Q: What does harmonic transition-state theory on r2SCAN+rVV10//rev-vdW-DF2 give for the reaction Al(N(CH3)2)2(acac)* → Al(N(CH3)2)2* + acac* on Al/Cu-terminated θ-CuAl2(101) (acac: acetylacetonate) (remark: the same calculation in rev-vdW-DF2 missed its lab check on barriers; the surface itself rearranges)?
A: The log10 of the forward rate constant in s⁻¹ (200 °C) is 3.8, the log10 of the forward rate constant in s⁻¹ (300 °C) is 5.5, the log10 of the forward rate constant in s⁻¹ (400 °C) is 6.7, the log10 of the backward rate constant in s⁻¹ (300 °C, per site at unit coverages) is 9.8 and the log10 of the reaction probability per collision from the gas (300 °C) is 0.0.

Task: estimate the r2SCAN+rVV10 result for the reaction O-H* + Al(iPr)3 → O-Al(iPr)2* + C3H8 (first ligand exchange) on hydroxylated α-Al2O3(0001) with 15.3 bridging OH per nm² (in-plane supercell area of 1.37 nm²) (remark: the saddle covers only part of the step; charges from the smooth valence density).
Answer: Bader charge of the reacting H atom at the transition state 0.33 e, Bader charge of the reacting Al atom at the transition state 2.31 e and Bader charge of the reacting C atom at the transition state -0.40 e

Task: estimate the r2SCAN+rVV10 result for Be/Sn co-substituted GaN in the layered hexagonal phase, kept flat, with cation-site fractions of 25% and 25%, respectively (stress-free, Ga24Be12Sn12N48 SQS supercell, one configuration).
Answer: mean Bader charge of Ga 1.67 e, mean Bader charge of Be 1.74 e, mean Bader charge of Sn 2.10 e and mean Bader charge of N -1.79 e

Task: estimate the r2SCAN+rVV10 on rev-vdW-DF2 geometries result for an ordered monolayer of the phosphonic acid C12H27O3P (R-PO(OH)2 → RPO3H* + H*, R = dodecyl, H* on a surface anion) on unmodified RuO2 (110) surface (packing density 5.1 molecules/nm², 2 per supercell) (remark: not checked against measurements; r2SCAN+rVV10's magnetism here may be an artefact).
Answer: work function of the uncoated surface 5.60 eV

Q: What does transition-state theory on rev-vdW-DF2//r2SCAN+rVV10 give for the etch step *TiCl2 + *Cl → TiCl3(g) (the Ti is an adatom, and takes Cl from the terrace) on Ti(0001) with 3.4 Cl per nm² on its terrace (1.19 nm² cell) (remark: not checked against measurements; its electronic state is in doubt; r2SCAN+rVV10's magnetism here may be an artefact; the products lie above the transition state)?
A: The log10 of the rate constant of crossing the barrier in s⁻¹ (from an intermediate, 25 °C) is 0.7, the log10 of the rate constant of crossing the barrier in s⁻¹ (from an intermediate, 250 °C) is 6.1 and the log10 of the rate constant of crossing the barrier in s⁻¹ (from an intermediate, 600 °C) is 8.9.

Task: estimate the r2SCAN on HSE06 geometries result for Re(Si) in beta-Si3N4 (P63/m) (charge +2, spin 1/2, about Cs symmetry, nucleus: N with 2 Si at 1.79 Å and 1 Re at 1.87 Å, 1.87 Å from the atom with the most spin) (remark: in a test radical the isotropic part was over 25% off the all-electron value).
Answer: isotropic ¹⁴N hyperfine coupling a 9.14 MHz and axial ¹⁴N hyperfine coupling b (A∥ = a + 2b) 8.89 MHz

Task: estimate the ωB97M-V//ωB97X-D3(BJ) result for the reactant complex of the gas-phase protolysis SiH(N(CH3)2)3 + HCOOH → SiH(N(CH3)2)2(OCHO) + HN(CH3)2 (S = 0) (remark: not checked against measurements).
Answer: enthalpy at 298 K relative to the separated reactants -41.0 kJ/mol

Q: What does transition-state theory on RPBE//r2SCAN+rVV10 give for the reaction Zn(C2H5)2(g) → ZnC2H5* + C2H5* (dissociative adsorption) at two atoms of one trimer (bare As and bare As) on (111)B-oriented InAs with a clean 2×2 surface (A = 1.92 nm² per surface cell) (remark: r2SCAN+rVV10 missed its lab check on barriers)?
A: The log10 of the rate of crossing the barrier in s⁻¹ (from the gas at 1 Torr, per free site, 400 °C) is -10.6, the log10 of the rate of crossing the barrier in s⁻¹ (from the gas at 1 Torr, per free site, 550 °C) is -8.6 and the log10 of the rate of crossing the barrier in s⁻¹ (from the gas at 1 Torr, per free site, 700 °C) is -7.1.

Task: estimate the transition-state theory on r2SCAN+rVV10 result for the reaction BH3(g) → BH2* + H* (dissociative adsorption; BH2 goes to the Ge atom and H to the Sn atom) at neighbouring atoms of two dimers in one row (bare Ge and bare Sn) on 2×1-reconstructed clean Ge(001) (A = 2.56 nm² per surface cell) (remark: this method missed its lab check on barriers).
Answer: log10 of the rate constant of crossing the barrier in s⁻¹ (from the adsorbed state, 300 °C) 5.4, log10 of the rate constant of crossing the barrier in s⁻¹ (from the adsorbed state, 400 °C) 6.6 and log10 of the rate constant of crossing the barrier in s⁻¹ (from the adsorbed state, 500 °C) 7.5

Task: estimate the r²SCAN result for a Zn atom (bonded to 4 O; 3.44 Å from the defect) at an O vacancy holding one H (charge -1; as H on metal; the missing O was bonded to 3 In; nearest metals In at 2.1 Å, In at 2.2 Å, In at 2.3 Å, Zn at 3.1 Å and Zn at 3.2 Å) in amorphous In-Zn oxide (In:Zn = 1:1) (remark: not checked against measurements; a learned potential made the glass; it may ionize in a larger cell; metals trap two of the electrons, and in HSE06 such forms are almost never as stable as charge +1; without the cell's charged background, about 0.2 eV higher per unit of positive charge; with the core hole its sign may differ).
Answer: initial-state Zn 1s binding-energy shift (relative to its element's mean in the defect-free film) -0.07 eV and initial-state Zn 1s binding-energy shift (relative to the same atom without the defect) -0.12 eV

Task: estimate the r2SCAN+rVV10 with HSE06 band edges result for Bi(Te) in α-Sb2Te3 (Wyckoff position 6c, 3-fold coordinated by Sb, mean distance 3.00 Å, elemental reservoirs) (remark: an unsure finite-size correction; not checked against measurements).
Answer: formation energy with Fermi level in mid gap 0.21 eV and most stable charge with Fermi level in mid gap -1 e

Task: estimate the r2SCAN+rVV10 result for Ir(Al) in tetragonal Al2SbAs (P-4m2) (alloy with an ordered atomic arrangement) (remark: the spin is unsure).
Answer: unpaired electrons (charge +2) 0.0, unpaired electrons (charge +1) 1, unpaired electrons (charge 0) 0.0, unpaired electrons (charge -1) 1, local moment on the Ir atom (charge +1, in its PAW sphere) 0.33 μB and local moment on the Ir atom (charge -1, in its PAW sphere) 0.42 μB

Task: estimate the rev-vdW-DF2 result for the reaction Si3H8* → SiH3SiH2SiH2* + H* on Si-terminated PtSi(011) (axes b < a < c) precovered with 3.8 CH3 per nm² (1.58 nm² cell) (remark: this method missed its lab check on clean surfaces' barriers; any barrier to entering the layer is left out).
Answer: energy of the transition state relative to the gas-phase reactant -0.14 eV

Task: estimate the r2SCAN on r2SCAN+rVV10 geometries result for a C atom (in C2H3O2; bonded to 2 O and C) of reacted acetic acid (split into C2H3O2 (on Sn) and H (on O)) on bare (110) surface of rutile SnO2 (at a coverage of 0.78/nm²) (remark: other products may be lower; less sure, as electrons probably drifted into a level that the hole pulls down).
Answer: Bader charge of C (with the core hole, counting its charge) 0.48 e and adsorbate's gain of Bader electrons with the core hole (which overstates the charge transfer) 0.30

Task: estimate the r²SCAN result for an O atom (bonded to 3 Ga; 3.25 Å from the defect) at interstitial H (charge -1; as a hydroxyl; nearest metals Zn at 2.4 Å, Zn at 2.5 Å, Ga at 2.6 Å, Ga at 2.8 Å and Zn at 3.0 Å) in amorphous GaZnO_x (Ga/Zn = 1/1) (remark: such values missed their lab check; a learned potential made the glass; metals trap two of the electrons; includes a lasting rearrangement of the glass).
Answer: quadrupole coupling C_Q of ¹⁷O 6.18 MHz and field-gradient asymmetry η 0.14

Task: estimate the r2SCAN-D4/SMD//B3LYP-D4 result for the breaking of the Si-N bond of Si(SiH3)2(NH2)-NHSiH3 by H3PO4 in water (silicon-rich nitride cluster model) (associative attack at 1 molar etchant, with 3 more water molecules included explicitly) (remark: this method missed its lab check; the change with temperature is unreliable; rough, as its top isn't a saddle; ωB97M-V's Si-N barriers are far below those from measured etch rates).
Answer: log10 of the Eyring rate per bond in s⁻¹ (80 °C, 1 mol/L of etchant) 9.0 and log10 of the Eyring rate per bond in s⁻¹ (160 °C, 1 mol/L of etchant) 7.9